When a C atom (in C4H11N2, which has no bond to the surface; bonded to 3 H and C) of reacted N,N'-dimethylacetamidine (turned into C4H11N2 (with H from the slab, with no bond to the surface)) on α-cristobalite SiO2(101) with 4.9 Q³ silanols/nm² (0.61 nm⁻² coverage) is calculated with r²SCAN+rVV10 (remark: other products may be lower), the length of the C–H bond is 1.09 Å, the interatomic distance between bonded C atoms is 1.49 Å and the vertical offset Δz from the highest non-H atom of the pre-adsorption surface is 1.8 Å.